Computed values

[r2SCAN+rVV10] C10H8MnN14 [P-1]: n-type DOS effective mass = 8.3 m0, conduction band effective density of states Nc at room temperature = 6e+20 cm^-3, CB1–CB2 separation within the CBM spin channel = 0.00 eV, mh* (DOS) = 11 m0, valence-band effective DOS at room temperature = 9.7e+20 cm^-3, energy offset ΔE to the next same-spin valence band = 0.02 eV
[r²SCAN] PdNaKF6 [P312]: n-type DOS effective mass = 26 m0, conduction band effective density of states Nc at room temperature = 3.4e+21 cm^-3, energy difference between the first and second conduction bands = 0.00 eV, hole effective mass = 15 m0, mh* (DOS) = 21 m0, valence-band effective DOS at room temperature = 2.4e+21 cm^-3
[r2SCAN+rVV10] Zr3Sn2S8 [C2/m]: n-type DOS effective mass = 0.70 m0, conduction band effective density of states Nc at room temperature = 1.5e+19 cm^-3, energy difference between the first and second conduction bands = 0.38 eV, hole effective mass = 0.55 m0, mh* (DOS) = 1.0 m0, valence-band effective DOS at room temperature = 2.6e+19 cm^-3
[r2SCAN+U] RaV2(P2O7)2 [P-1]: n-type DOS effective mass = 12 m0, conduction band effective density of states Nc at room temperature = 1.1e+21 cm^-3, CB1–CB2 separation within the CBM spin channel = 0.00 eV, spin splitting between the conduction band edges = 1.27 eV, hole effective mass = 4.8 m0, mh* (DOS) = 4.6 m0
[r²SCAN] Ca2BaGe3O9 [P-1]: n-type DOS effective mass = 0.45 m0, conduction band effective density of states Nc at room temperature = 7.5e+18 cm^-3, energy difference between the first and second conduction bands = 1.33 eV, hole effective mass = 9.9 m0, mh* (DOS) = 11 m0, valence-band effective DOS at room temperature = 9.4e+20 cm^-3
[r²SCAN] PtN2 (platinum pernitride) [Pa-3]: n-type DOS effective mass = 4.0 m0, conduction band effective density of states Nc at room temperature = 2e+20 cm^-3, energy difference between the first and second conduction bands = 0.00 eV, hole effective mass = 0.31 m0, mh* (DOS) = 1.9 m0, valence-band effective DOS at room temperature = 6.8e+19 cm^-3
[r2SCAN+rVV10] C8H14F2O5 [P-1]: n-type DOS effective mass = 6.8 m0, conduction band effective density of states Nc at room temperature = 4.5e+20 cm^-3, energy difference between the first and second conduction bands = 0.02 eV, hole effective mass = 17 m0, mh* (DOS) = 12 m0, valence-band effective DOS at room temperature = 1.1e+21 cm^-3
[r²SCAN] CeLiClF4 [C2/m]: n-type DOS effective mass = 37 m0, conduction band effective density of states Nc at room temperature = 5.7e+21 cm^-3, energy difference between the first and second conduction bands = 0.02 eV, hole effective mass = 2.2 m0, mh* (DOS) = 12 m0, valence-band effective DOS at room temperature = 1e+21 cm^-3
[r²SCAN] Zr2NpBa3O9 [P-3m1]: n-type DOS effective mass = 16 m0, conduction band effective density of states Nc at room temperature = 1.6e+21 cm^-3, CB1–CB2 separation within the CBM spin channel = 0.09 eV, hole effective mass = 17 m0, mh* (DOS) = 15 m0, valence-band effective DOS at room temperature = 1.4e+21 cm^-3
[r2SCAN+rVV10] C18H15N3O4 [P-1]: n-type DOS effective mass = 8.7 m0, conduction band effective density of states Nc at room temperature = 6.4e+20 cm^-3, energy difference between the first and second conduction bands = 0.03 eV, hole effective mass = 6.8 m0, mh* (DOS) = 6.7 m0, valence-band effective DOS at room temperature = 4.4e+20 cm^-3
[r²SCAN] PuCaBa2O6 [C2/m]: n-type DOS effective mass = 18 m0, conduction band effective density of states Nc at room temperature = 2e+21 cm^-3, CB1–CB2 separation within the CBM spin channel = 0.00 eV, hole effective mass = 5.7 m0, mh* (DOS) = 5.9 m0, valence-band effective DOS at room temperature = 3.6e+20 cm^-3
[r²SCAN] K5RbF6 [C2/m]: n-type DOS effective mass = 0.53 m0, conduction band effective density of states Nc at room temperature = 9.8e+18 cm^-3, energy difference between the first and second conduction bands = 2.49 eV, hole effective mass = 12 m0, mh* (DOS) = 36 m0, valence-band effective DOS at room temperature = 5.3e+21 cm^-3